Calculated properties

With r²SCAN, we obtain for substitutional Te on the Mg site in layered hexagonal MgMoN2 (1-in-8 replacement) a substitution energy of 10.01 eV.
Calculations on substitutional S on the P site (next to 3 Pd) in La2PtPdP2 (P-6m2) (1-in-8 replacement) with PET-OMat-S (machine-learned potential) yield a substitution energy of -0.27 eV.
With r²SCAN+rVV10, we obtain for Pt substituting for Mn in Ba3Mn2WO9 (P-3m1) (1 in 4) a substitution energy of 4.62 eV.
With SevenNet-l3i5 (machine-learned potential), we obtain for substitutional Br on the Te site in a sheet of ZrTe (zirconium monotelluride) (1-in-18 replacement) a substitution energy of -0.20 eV.